crystal	space group	functional	formation energy per atom [eV atom⁻¹]
stannite Cu2ZnGeSe4	I-42m	r²SCAN	-0.44